Simulation summary

crystal; space group; system; functional; remark; total spin moment per cell [Bohr magnetons]; maximum local spin moment [Bohr magnetons]
orthorhombic antimony selenobromide; Pnma; Te_Br defect, sublattice concentration 1/8; LDA; doubtful: the moment doesn't fit the electron count, so bands are partly filled on this k-mesh; 0.677; 0.159